First-principles data

[PET-OMAD-S (machine-learned potential)] CdNaP [#129]: lowest ω_opt(Γ) (< 0 if imaginary) = 87.54 1/cm
[DFT-PBEsol] Hg₂CeSr [#123] (remark: doubtful: the cell and its end members may not have kept one structure): mixing energy relative to CeHg and SrHg in the Pm-3m structure = 17.63 meV atom⁻¹